Calculated properties

The reaction O-H* + Zr(NMe2)4 → O-Zr(NMe2)3* + HNMe2 (first ligand exchange) on OH-functionalized Si(100)-(2×1) with one OH/H pair on each dimer, identically oriented throughout the row (simulation cell of area 1.18 nm²) was studied in RPBE//r²SCAN+rVV10 (remark: not checked against measurements; other bonds change too), where its reaction energy (from the separated reactants to the separated products) equals -0.83 eV, its reaction energy (from the separated reactants to the adsorbed products, before desorption) equals -0.96 eV and its desorption energy of the gaseous product equals 0.13 eV.

thermal ALD of Ni2Al3 on Al-terminated Ni2Al3(10-11) from Ni(tmeda)Cl2, then Al(CH3)3, then H2 (doses: 10 Pa for 2 s then 100 Pa for 10 s then 100 Pa for 10 s, with 5 s purges, tmeda: tetramethylethylenediamine) was studied in a mean-field microkinetic model on r²SCAN+rVV10//rev-vdW-DF2 (worse than guessing on published processes) (remark: this model missed its lab check; the precursor already loosens a ligand as it lands; the model has no sink for the precursor's carbon, so any that stays limits growth; the precursor may be bound too weakly, as this method favours another spin; the cycles deposit an excess of the co-reactant's metal, off the film's composition, with solid C favoured; the co-reactant alone keeps depositing its own metal), where its net Al growth per cycle (400 °C) equals 68 atoms/nm² and its net Ni growth per cycle (400 °C) equals 1.6 atoms/nm².

One N2 molecule in amorphous Sc2O3 (at one cell's bottleneck, in a ring of 5 Sc and 5 O atoms, centred 1.62 Å from the nearest atom of the undisturbed glass, closest contact N to O 2.15 Å, at the transition state) was studied in r²SCAN+rVV10 (remark: a learned potential made the glass; bonds of the glass change; for the intact gas, which may also react with the glass; the gas is partly an ion, which semilocal DFT favours; a lower path may be missing), where its Bader charge of the molecule equals -0.33 e, its bond length in the molecule equals 1.129 Å, its largest displacement of an atom of the glass equals 1.53 Å and its strain energy of the glass equals 1.99 eV.

gaseous Si(CH2Ph)(OMe)3 (name: (benzyl)trimethoxysilane) was studied in binary-encounter-Bethe (BEB) theory on G0W0 levels//ωB97X-D3(BJ) (remark: not checked against measurements), where its electron-impact ionization rate coefficient (Maxwellian electrons, kT = 2 eV) equals 8.8e-16 m³/s, its electron-impact ionization rate coefficient (Maxwellian electrons, kT = 3 eV) equals 6.8e-15 m³/s, its electron-impact ionization rate coefficient (Maxwellian electrons, kT = 5 eV) equals 4.3e-14 m³/s and its electron-impact ionization rate coefficient (Maxwellian electrons, kT = 10 eV) equals 2.3e-13 m³/s.

FePd [P4/mmm] (CuAu-type (L1₀) structure) was studied in DFT-PBEsol, where its Bader charge of Pd (on the site beside 8 Fe and 4 Pd) equals -0.47 e, its Bader charge of Fe (on the site beside 8 Pd and 4 Fe) equals 0.47 e, its atomic magnetic moment of Pd equals 0.39 μB and its atomic magnetic moment of Fe equals 2.87 μB.

A Zn atom (bonded to 5 O; 3.44 Å from the defect) at an O vacancy (charge +2; the missing O was bonded to 3 In; nearest metals In at 2.5 Å, In at 2.6 Å, In at 3.0 Å, Zn at 3.2 Å and Zn at 3.4 Å) in amorphous InGaZnO_x (In/Ga/Zn molar ratio 3/1/2) was studied in DFT (r2SCAN) (remark: not checked against measurements; a learned potential made the glass; without the cell's charged background, about 0.2 eV higher per unit of positive charge; with the core hole its sign may differ), where its initial-state Zn 1s binding-energy shift (relative to its element's mean in the defect-free film) equals -0.15 eV and its initial-state Zn 1s binding-energy shift (relative to the same atom without the defect) equals -0.23 eV.

N on O's site in amorphous Ga-Zn oxide (Ga:Zn = 1:2) (at an O site originally bonded to Ga at 1.77 Å, Zn at 1.90 Å, Zn at 1.96 Å) was studied in hybrid DFT (HSE06) (remark: a learned potential made the glass; not checked against measurements, and a related check on crystals missed; a single hole may be bound too weakly; one site in one model), where its transition level below conduction band (+1/0) equals 0.91 eV, its transition level below conduction band (0/-1) equals 0.79 eV, its transition level above valence band (+1/0) equals 1.86 eV and its transition level above valence band (0/-1) equals 1.98 eV.

gaseous InH3(C2H4) (name: (ethylene)trihydridoindium) was studied in binary-encounter-Bethe (BEB) theory on G0W0 levels//ωB97X-D3(BJ) (remark: not checked against measurements), where its electron-impact ionization rate coefficient (Maxwellian electrons, kT = 2 eV) equals 3.4e-16 m³/s, its electron-impact ionization rate coefficient (Maxwellian electrons, kT = 3 eV) equals 2.7e-15 m³/s, its electron-impact ionization rate coefficient (Maxwellian electrons, kT = 5 eV) equals 1.7e-14 m³/s and its electron-impact ionization rate coefficient (Maxwellian electrons, kT = 10 eV) equals 8.2e-14 m³/s.

An O atom (bonded to 1 In and 2 Ga; 3.05 Å from the defect) at interstitial H (charge +1; as a hydroxyl; nearest metals Ga at 2.3 Å, Ga at 2.5 Å, In at 2.5 Å, Ga at 2.6 Å and Ga at 3.0 Å) in amorphous indium gallium oxide with an atomic In:Ga ratio of 1:5 was studied in HSE06 on r²SCAN geometries (remark: such values missed their lab check; a learned potential made the glass), where its quadrupole coupling C_Q of ¹⁷O equals 4.26 MHz.

Within hybrid DFT (HSE06), an O vacancy with added 2 F near the interface of Si4O5N2 on Si(001) (4.7 Å into the amorphous Si4O5N2 from interface 1) (remark: one site in one model; its depth differs with its charge; not checked against measurements) is found to have a passivation reaction energy (negative if exothermic) exchanging atoms with F2 molecules (Fermi level at mid-gap of Si) of -10.95 eV and a passivation reaction energy (negative if exothermic) from 2 HF, releasing H2 (Fermi level at mid-gap of Si) of -5.14 eV.

Within r²SCAN+rVV10, the etch step *OH + *OH → *O + H2O(g) (H2O forming from OH and a neighbouring OH; once the site has reacted with 2 HF) on clean rutile GeO2(110) surface (in-plane cell area of 1.07 nm²) (remark: sensitive to the slab's thickness) is found to have a O-H distance at the transition state (a bond that the reaction forms) of 1.27 Å, a O-H distance at the transition state (a bond that the reaction breaks) of 1.23 Å, a O-Ge distance at the transition state (a bond that the reaction breaks, shorter of two) of 1.94 Å, a O-Ge distance at the transition state (a bond that the reaction breaks, longer of two) of 2.83 Å and a lower bound on the transition state's imaginary frequency of 1374 cm-1.

Within ωB97X-D3(BJ), an intermediate in the gas-phase ligand metathesis NbF5 + In(CH3)3 → Nb(CH3)F4 + In(CH3)2F (in the singlet state, with the new bonds and those yet to be cleaved) is found to have a Nb-F distance (bond that the reaction breaks) of 2.01 Å, a Nb-F Mayer bond order (bond that the reaction breaks) of 0.55, a In-C distance (bond that the reaction breaks) of 2.40 Å, a In-C Mayer bond order (bond that the reaction breaks) of 0.31, a Nb-C distance (bond that the reaction forms) of 2.35 Å and a Nb-C Mayer bond order (bond that the reaction forms) of 0.79.

H3PO4 attack on cluster-modeled low-k organosilicate (Si(CH3)(OH)2-OSiH3) in water with Si-O bond rupture (with 1 more explicit water and 1 M etchant, adduct-forming associative path) was studied in ωB97M-V/C-PCM//B3LYP-D4 (remark: this method missed its lab check), where its Gibbs energy of the reactant complex relative to the separated reactants (25 °C) equals 16.7 kJ/mol, its Gibbs energy of the first transition state relative to the separated reactants (Si-O forms and H transfer, 25 °C) equals 97.4 kJ/mol, its Gibbs energy of the intermediate relative to the separated reactants (adduct, 25 °C) equals 59.7 kJ/mol, its Gibbs energy of the second transition state relative to the separated reactants (Si-O breaks, 25 °C) equals 62.8 kJ/mol and its Gibbs energy of the product complex relative to the separated reactants (25 °C) equals 18.0 kJ/mol.

OsAl [Pm-3m] was studied in RPBE on rescaled r²SCAN geometries (remark: not checked against measurements), where its bulk ballistic conductance per area at 300 K (along [1-21]) equals 1.34 ×10¹⁵ S/m².

antipolar o-Hf0.5Zr0.5O2 (Pbca) doped with 6.25 cat.% Al and with F on 3.12% of the anion sites (relaxed lattice parameters and positions (zero stress), one Hf15Zr15Al2O62F2 SQS, no configurational averaging) was studied in HSE06 on r²SCAN+rVV10 geometries (remark: not checked against measurements), where its energy relative to the polar Pca21 phase equals 10.3 meV per formula unit.

Within PBEsol ΔSCF on r²SCAN+rVV10 geometries, a surface Si atom (bonded to 3 N, and to N of the adsorbate; 0.2 Å below the adsorbate-free surface's top heavy atom; Si-N 1.73 to 1.76 Å, Si-adsorbate N 1.81 Å) beside intact adsorbed SiH2(NEt2)2 on bare β-Si3N4 (0001) surface (at a coverage of 0.67/nm²) (remark: its lab check passed, but had no case like this; the surface is metastable, as it has a lower form; partly dissociated, with a bond stretched by over 18%; at best metastable, as a reacted form is lower) is found to have a core-level Si 2p3/2 binding energy (from the vacuum level of the adsorbate-free surface, calibrated to one measured line) of 107.52 eV and a core-level Si 2p3/2 binding-energy shift (relative to the substrate's own line) of 0.79 eV.

the reaction Co(tmeda)Cl2* → Co(CH3N(CH3)CH2CHN(CH3)CH3)Cl2* + H* on Si-terminated CoSi2(111) precovered with 6.1 I per nm² (1.49 nm² cell, tmeda: tetramethylethylenediamine) was studied in rev-vdW-DF2 (remark: the barrier may be too high, as the path starts above the reactants' lowest state; the layer rearranges into a higher form than its reference, and a lower one may exist; the search may have missed a lower arrangement of the layer), where its C-H distance in the transition state (breaking bond) equals 1.69 Å, its magnitude of the transition state's imaginary frequency (rigid slab) equals 891 cm-1, its net Bader charge on the adsorbate in the transition state equals -0.18 e and its zero-point correction to the forward barrier equals -0.20 eV.

the reaction Ni(iPr-amd)2(g) + 4 SiH3Cl(g) → NiSi2(s) + 2 CH3CH(CH3)NCHCH3(g) + 2 SiCl2(g) + 2 CH3CN(g) + C2H2(g) + 8 H2(g) (iPr-amd: N,N'-diisopropylacetamidinate) was studied in ωB97M-V with measured sublimation enthalpies and rev-vdW-DF2's formation energy of the solid (remark: this method missed its lab check), where its reaction enthalpy at 298 K equals 5.80 eV.

Within harmonic transition-state theory on RPBE//rev-vdW-DF2, the reaction Si2H6* → SiH3SiH2* + H* on Ni/Si-terminated NiSi(111) precovered with 2.6 PF3 per nm² (1.16 nm² cell) (remark: the layer rearranges into a higher form than its reference, and a lower one may exist) is found to have a log10 of the backward rate constant in s⁻¹ (300 °C, per site at unit coverages) of -1.7.

the reaction Mo((CH3)3CN)2(N(CH3)2)2* → Mo((CH3)3CN)(N(CH3)2)2* + (CH3)3CN* on Mo/Si-terminated tetragonal MoSi2(110) was studied in RPBE//rev-vdW-DF2, where its energy of the transition state relative to the gas-phase reactant equals 1.15 eV.

Ge on Al's site next to interstitial O in α-Al2O3 [R-3c] (charge 0, spin 1/2, about C1 symmetry, nucleus: O with 4 Al at 1.82 to 1.99 Å, 2.16 Å from the atom with the most spin) was studied in r²SCAN on HSE06 geometries (remark: this charge is never the stable one), where its quadrupole coupling eQVzz/h of ¹⁷O equals 1.97 MHz and its net spin on the atom (in its Voronoi cell) equals 0.048 electrons.

Within r²SCAN+rVV10, an adsorbed bismuth cluster of 3 atoms on clean GaAs(110) (unreacted with the surface) (remark: this method missed its lab check) is found to have an energy of the heaped or upright form less the flat-lying form of 0.75 eV.

Within hybrid DFT (HSE06), the P interstitial in ordered AlSb0.125As0.875 [F-43m] (chemically ordered alloy, elemental reservoirs (Δμ_i = 0 for all species)) (remark: a lower state may be missing; the guest may have taken a host atom's site; not checked against measurements) is found to have a formation energy with Fermi level at valence band top (charge +3) of 2.01 eV.

Within G0W0@ωB97X-D3(BJ)//ωB97X-D3(BJ), gaseous Sn(hmds) (name: (bis(trimethylsilyl)amido)tin) (remark: not checked against measurements) is found to have a binding energy of occupied level 19 (counted from the highest, with levels of like energy grouped) of 24.6 eV.